First-principles data

Q: What does r²SCAN give for Ge migration by the interstitial mechanism in zinc-blende ZnS in F-43m (path: the lowest for long-range travel, charge 0) (remark: a rival form or path lies close; not checked against measurements)?
A: The lowest principal value of the saddle's elastic dipole less the ground state's orientation average (positive if it expands the crystal) is -8.0 eV, the middle principal value of the saddle's elastic dipole less the ground state's orientation average (positive if it expands the crystal) is -1.7 eV and the highest principal value of the saddle's elastic dipole less the ground state's orientation average (positive if it expands the crystal) is 3.4 eV.

Q: What does r²SCAN+rVV10 give for a Pca2_1 Hf₀.₅Zr₀.₅O₂(111) ferroelectric capacitor with Rh(111) electrodes under short-circuit boundary conditions (6 cation planes thick, ordered alloy, fcc Rh strained to fit the film, abrupt single-domain model, polarization counted from cubic fluorite, with 1/2 O added for each outermost cation at its top interface, polarized toward the top interface, at the interface that the polarization points toward) (remark: not checked against measurements; the film reconstructed here)?
A: The distance from the film's outermost cations to the electrode's first plane is 2.93 Å, the buckling of the electrode's first plane is 0.23 Å, the Bader charge of the nearer half of the electrode is 2.55 e/nm², the mean Bader charge of the film's outermost O is -1.20 e and the greatest height of the film's O beyond its outermost cations is 1.34 Å.

Q: What does r²SCAN+rVV10 give for an isolated slab with 8 metal-atom layers built from bulk P42/nmc ZrO₂ in the (112) orientation (indexed on a 3.6 × 3.6 × 5.2 Å cell, with 2 × (O replaced by 2 F) on each face per 37 Å² cell) (remark: not checked against measurements; the bare film is only metastable; it may have no barrier to the lower form; only metastable)?
A: The energy change from the bare film (per O replaced by 2 F, taking up HF and giving off H2O, negative if favorable) is -2.729 eV and the change in ionisation energy from the bare film (from the bulk band edge, mean of both faces) is 2.36 eV.

Task: estimate the ωB97M-V without VV10//ωB97X-D3(BJ) result for gaseous Sb(tBu)Cl2 (name: (tert-butyl)dichloroantimony).
Answer: dipole moment 3.27 D